MgZnS2 in Pnma, #62, (010) surface, 9.1 Å thick film
functional: DFT-r2SCAN
electron affinity: 3.14 eV

Mg3Ga in Pmmn, #59, neutral vacancy on the gallium sublattice (VGa), Ga-rich environment, 32 atoms per supercell
functional: DFT-HSE06
remark: doubtful: it includes the strain energy of another functional's geometry
formation energy: 1.19 eV

ZnIn2Se4 in P-42m, P substituting for Se, 1 in 16
functional: vdW-DF2
net spin moment of the cell: 1 μB
largest spin moment on one atom: 0.735 μB

Ta2WMo6 in C2/m, #12, (001) surface, 9.8 Å thick film
functional: DFT-HSE06
density of states within about 0.2 eV of the Fermi level: 0.563 states/eV per atom

SnPtGe in F-43m, #216, (110) surface, 4.4 Å thick film
functional: PET-MAD-S 1.6 (machine-learned potential)
surface energy: 0.78 J/m²

Ba2Ag6As5 in I4/mmm, #139, neutral vacancy on the silver sublattice (VAg) (4-fold site), 26-atom cell, μi = μi(pure element)
functional: DFT-HSE06
remark: doubtful: it includes the strain energy of another functional's geometry
formation energy: 0.38 eV

Cd2HgSeTe2 in P3m1, #156, neutral vacancy on the mercury sublattice (VHg) (site 1 of 2), 36-atom host supercell
functional: r²SCAN0
calculated widest gap near the Fermi level: 0.553 eV
calculated gap between filled and empty levels: 0.000 eV
largest spin moment on one atom: 0.081 μB

Ag3Cu7 in Pmmm, #47, (110) surface, 4.0 Å thick film
functional: DFT-HSE06
remark: doubtful
density of states within about 0.2 eV of the Fermi level: 0.226 states/eV per atom

Mg3Y3IrPt2 in P31m
functional: DFT-PBEsol
density of states within about 0.4 eV of the Fermi level: 0.664 states/eV per atom

SnBiSbTe4 in P2/m, #10, two-dimensional crystal, layer count 2
functional: SG4
electron affinity: 4.27 eV

YAl6 in P4/nbm, #125, neutral antisite yttrium on the aluminum sublattice (YAl) (5-fold site), 28-atom host supercell
functional: vdW-DF-C09
density of states within about 0.4 eV of the Fermi level: 0.393 states/eV per atom

Ti5Te in Cmmm
functional: DFT-PBEsol
lowest optical phonon at the zone centre (negative if imaginary): 127.9 cm⁻¹

BaNi2Si in Pmmn
functional: TM
remark: doubtful: it includes the strain energy of another functional's geometry
formation energy: -0.44 eV per atom

beta-plumbous oxide
functional: DFT-HSE06
calculated band gap: 2.95 eV
experiment: band gap = 2.8 eV (massicot)

InAl2P2Sb in I-4m2
functional: sX-LDA
calculated smallest direct gap: 1.158 eV

beta-strontium carbodiimide, (10-10) surface, 6.8 Å thick film
functional: DFT-HSE06
surface energy: 0.87 J/m²

YTi2Ir2 in I4/mmm, #139, (100) surface, 8.4 Å thick film
functional: DFT-r2SCAN
work function: 3.77 eV

MAX-phase Ta2GaC, substitutional nickel on the gallium site (NiGa), substitution level 1/8
functional: SOGGA11
remark: doubtful: it includes the strain energy of another functional's geometry
substitution energy: 0.53 eV

YAgS2 in P-421m, #113
functional: DFT-PBEsol
mean electron effective mass: 0.46 electron masses

Zr2Ti2C3N in R-3m, #166
functional: vdW-DF3-opt1
remark: doubtful: it includes the strain energy of another functional's geometry
formation energy: -1.19 eV per atom

Mg7Pd2Ag in P3m1, #156
functional: DFT-r2SCAN
formation energy: -0.28 eV per atom

Ba3SnN in P63/mmc, neutral Sn vacancy, 30-atom cell
functional: DFT-HSE06
density of states within about 0.4 eV of the Fermi level: 0.577 states/eV per atom

Ti5Sn3 in P63/mcm
functional: mBEEF
density of states within about 0.4 eV of the Fermi level: 0.811 states/eV per atom

Y2RhSn in P21/m, #11, (100) surface, 17.4 Å thick film
functional: DFT-PBEsol
surface energy: 1.10 J/m²